At the SevenNet-l3i5 (machine-learned potential) level, Sc2Pt3Pd3 (Pmmm) shows a ΔHf of -0.97 eV per atom.
According to HSE12s, Rh2Al3 (P-3m1) has a density of electronic states g(E) within roughly 0.2 eV on either side of the Fermi level of 0.471 states/eV per atom.
According to hybrid DFT (HSE06), Hg3Bi3Te5Se (Cm) has a density of electronic states g(E) within roughly 0.4 eV on either side of the Fermi level of 0.275 states/eV per atom.
At the DFT (r2SCAN) level, AgY2Mg (Fm-3m, #225) shows a ΔHf of -0.18 eV per atom.
At the OFR2 level, Ru2LaSrGe2 (P4mm, #99) shows a mean atomic volume of 22.2 A^3/atom.
At the WC level, COSe (R3m) shows a calculated minimum vertical band gap of 4.115 eV.
According to DFT (r2SCAN), AlV2 (Cmcm, #63) has a S-wave velocity of the polycrystalline material of 3.700 km/s and a Debye temperature ΘD from the average sound velocity of 513.5 K.
According to DFT (r2SCAN), BaLi2GeS4 (I-42m) has a mean atomic volume of 22.5 A^3/atom.
According to EV93, SnS (Amm2, #38) has an optical reflectivity at a wavelength of 589 nm of 46.15 %, an index of refraction at 589 nm of 4.540, a k (589 nm) of 1.740, an index of refraction at 193 nm of 1.342 and a k (193 nm) of 2.095. When SnS (orthorhombic) is measured, the refractive index is 3.6 (single crystal, infrared, extrapolated to zero wavelength, excluding lattice and free-carrier parts, infrared reflection).
At the PET-OMat-S (machine-learned potential) level, Mn2Cu2TeO6 (C2/m, #12) (remark: not the ground state) shows a mean atomic volume of 14.5 A^3/atom.
According to r2SCAN+D3(BJ), C4H6N6S3 (C2/c, #15) (remark: doubtful) has a mh* (harmonic average over directions) of 2.004 m₀.
According to MGGAC, SbSO (I4/mmm, #139) (under 2 GPa pressure) has a density of electronic states g(E) within roughly 0.2 eV on either side of the Fermi level of 0.059 states/eV per atom.
According to DFT (LDA), CeCoGeH (P4/nmm) (-2.4% biaxial strain in the (110) plane) has an energy relative to the unstrained structure of 10.78 meV per atom and a ⟨σ∥⟩ (tension positive) of -5.406 GPa.
According to DFT (PBEsol), Ni3Co2W2 (Cmmm, #65) (120° spiral spin structure) has an average nearest-neighbour interatomic distance of 2.414 Å.
According to DFT (PBEsol), Ta2CuO6 (Cmmm, #65) has a density of electronic states g(E) within roughly 0.4 eV on either side of the Fermi level of 0.263 states/eV per atom, a degree of spin polarisation around EF of -75.40 % and a largest on-site spin moment of 0.622 μB.
According to DFT (LDA), MnWCaP2 (I-4m2, #119) (under uniaxial strain of +2% in the [100] direction) has a density of electronic states g(E) within roughly 0.2 eV on either side of the Fermi level of 0.731 states/eV per atom, a degree of spin polarisation around EF of -7.26 % and a largest on-site spin moment of 1.999 μB.
According to AK13, Zn5MgS4Se2 (P3m1, #156) (under 4 GPa pressure) has an effective mass of electrons of 0.31 m₀.
According to MACE-MPA-0 (machine-learned potential), MgMn2GeO6 (R3) (remark: not the ground state) has a wavenumber of the lowest-lying optical phonon at the Brillouin zone centre (negative if imaginary) of 162.7 1/cm.
At the DFT (r2SCAN) level, Ba2TlNbO6 (R-3) (-0.8% uniaxial strain along [0001]) shows an effective mass of electrons of 0.35 m₀.
According to PET-OMat-S (machine-learned potential), NiAuPd3Ag (P-6m2) (remark: without LO-TO splitting) has a highest phonon wavenumber at q = 0 (without LO–TO splitting) of 204 1/cm.
At the DFT (PBEsol) level, CoMoSi4 (R-3m, #166) shows a calculated band gap of 0.00 eV.
At the PET-OMAD-S+D3(BJ) (machine-learned potential) level, Rh3IrZr4As4 (P-43m, #215) (remark: without LO-TO splitting) shows a highest phonon wavenumber at q = 0 (without LO–TO splitting) of 256 1/cm.
At the SevenNet-l3i5 (machine-learned potential) level, InCu2Li6 (Immm, #71) shows a mean atomic volume of 15.2 A^3/atom.
According to DFT (r2SCAN), VTiZrN3 (P3m1, #156) (+1.6% (0001) biaxial strain) has an ε⊥ (normal to the (0001) plane) of -1.338 %.